First-principles data

monoclinic HfO2 (P21/c), Al on Hf's site next to Al on Hf's site, charge 0, atom: Al with 6 O at 1.83 to 2.20 Å, part of the defect by DFT (r2SCAN) => Al Bader charge q (ground state) 2.51 e
monoclinic HfO2(010) between TiN(001) electrodes with 3.7 more O per nm², O atom (bonded to 1 Ti at 1.70 Å and 1 Mg at 1.96 Å with an angle of 127°; bonded to the added Mg; 2.0 Å into the monoclinic HfO2(010) from the electrode's outer plane) at Mg on Hf's site (3.2 Å into the monoclinic HfO2(010) from the electrode's outer plane) in a stack by r²SCAN ΔSCF (remark: atoms' shifts narrowly missed their lab check; one small model of the interface; the oxide's binding energies are probably too high) => O 1s core-electron binding energy (CEBE) from the Fermi level, with one-line calibration to experiment 529.40 eV
ferroelectric lithium metaniobate, Mo interstitial defect by DD-RSH-CAM => r_min(Mo–O), charge state q = +2 2.05 Å, r_min(Mo–O), charge state q = +1 2.05 Å, r_min(Mo–O), charge state q = 0 2.09 Å
gaseous Al(NMe2)3, name: tris(dimethylamido)aluminium by r²SCAN-D4//ωB97X-D3(BJ) (remark: this method's mean absolute error is over its lab check's limit) => vertical IE 7.12 eV